Simulation summary

crystal  case  method  remark  result
α-cristobalite SiO$_{2}$(101) surface with 4.9 single silanol groups per nm²  O atom (in C2H7OSi; bonded to H and Si; accepting an H bond from O, donating an H bond to O) of the adsorbed product of the step O-SiMe2(NMe2)* + H2O → O-SiMe2(OH)* + HNMe2 (earlier: SiMe2(NMe2)2 binds at O-H and loses NMe2 as HNMe2), at a coverage of 0.61/nm²  HSE06 ΔSCF on r2SCAN+rVV10 geometries  its lab check passed, but had no case like this; the product may have lower forms  oxygen 1s ionisation energy referred to the adsorbate-free surface's vacuum level after calibration against a single measured line 538.04 eV; binding energy offset of the oxygen 1s photoemission peak from the substrate's own peak 0.09 eV
bare monoclinic HfO2(-111)  surface O atom (bonded to 2 Hf, and to C of the adsorbate; level with the adsorbate-free surface's top heavy atom) beside intact adsorbed CO2, coverage 0.76 per nm²  r2SCAN ΔSCF on r2SCAN+rVV10 geometries  its lab check passed, but had no case like this  oxygen 1s ionisation energy referred to the adsorbate-free surface's vacuum level after calibration against a single measured line 537.14 eV; binding energy offset of the oxygen 1s photoemission peak from the substrate's own peak 1.66 eV; initial-state part of BE(O 1s) − BE(substrate O 1s) 0.79 eV; final-state (screening) contribution to the O 1s binding energy shift from the substrate line 0.87 eV
amorphous Al$_{2}$O$_{3}$ surface with OH at an areal density of 7.2 nm⁻²  surface O atom (bonded to H and 2 Al, and to Hf of the adsorbate; donating an H bond to O; 1.3 Å below the adsorbate-free surface's top heavy atom) beside intact adsorbed HfI4, at a coverage of 0.90/nm²  HSE06 ΔSCF on r2SCAN+rVV10 geometries  its lab check passed, but had no case like this; one small patch, and a learned potential made the glass; the surface is metastable, as it has a lower form; a bond of the surface opens  oxygen 1s ionisation energy referred to the adsorbate-free surface's vacuum level after calibration against a single measured line 537.17 eV; binding energy offset of the oxygen 1s photoemission peak from the substrate's own peak 1.17 eV
hydroxylated ($\bar{1}$11) face of monoclinic-phase ZrO$_{2}$ bearing 4.5 bridging OH groups per square nanometer  surface O atom (bonded to 3 Zr, and to Zr of the adsorbate; 0.9 Å below the adsorbate-free surface's top heavy atom) beside the adsorbed product of the step O-H* + Zr(NEtMe)4 → O-Zr(NEtMe)3* + HNEtMe, at a coverage of 0.75/nm²  r2SCAN ΔSCF on r2SCAN+rVV10 geometries  its lab check passed, but had no case like this; the product may have lower forms  oxygen 1s ionisation energy referred to the adsorbate-free surface's vacuum level after calibration against a single measured line 534.50 eV; binding energy offset of the oxygen 1s photoemission peak from the substrate's own peak -0.17 eV; initial-state part of BE(O 1s) − BE(substrate O 1s) -0.08 eV; final-state (screening) contribution to the O 1s binding energy shift from the substrate line -0.09 eV
clean (010) face of orthorhombic NiSi (Pnma, shortest axis b)  O atom (bonded to C; one of 2 alike) of intact adsorbed CoCp(CO)2, at a coverage of 0.89/nm²  PBEsol ΔSCF on r2SCAN+rVV10 geometries  its lab check passed, but had no case like this; the thin slab distorts; the surface is metastable, as it has a lower form; partly dissociated, with a bond stretched by over 18%; a bond of the surface opens  O 1s core-electron binding energy (CEBE) from E$_{F}$ on a scale anchored to one measured line 531.48 eV
bare (0001)-oriented ruthenium surface  O atom (in CO; bonded to C) of reacted RuCpEt(CO)2 (split into C8H10ORu (on Ru) and CO (on Ru)), at a coverage of 0.99/nm²  RPBE ΔSCF on r2SCAN+rVV10 geometries  its lab check passed, but had no case like this; other products may be lower  O 1s core-electron binding energy (CEBE) from E$_{F}$ on a scale anchored to one measured line 530.23 eV
bare amorphous InGaZnO4  surface O atom (bonded to Ga and In; level with the surface's top heavy atom; one of 2 alike)  HSE06 ΔSCF on r2SCAN+rVV10 geometries  its lab check passed, but had no case like this; one small patch, and a learned potential made the glass  E$_{B}$(O 1s) (E$_{vac}$ = 0, calibrated to one experimental line) 535.19 eV; binding energy offset of the oxygen 1s photoemission peak from the substrate's own peak -0.86 eV
4H-SiC(0001) surface whose top silicon atoms each carry one chemisorbed OH  surface O atom (bonded to Si, and to Zr of the adsorbate; 0.1 Å above the adsorbate-free surface's top heavy atom) beside reacted Zr(NMe2)4 (turned into C8H26N4Zr (with H2 from the slab, on O)), at a coverage of 1.02/nm²  HSE06 ΔSCF on r2SCAN+rVV10 geometries  its lab check passed, but had no case like this; an idealized termination; other products may be lower  oxygen 1s ionisation energy referred to the adsorbate-free surface's vacuum level after calibration against a single measured line 535.00 eV